At the r²SCAN level, Al$_{4}$MgMn$_{2}$Ni (space group No. 47) shows a net magnetic moment of 0.72 μB per atom.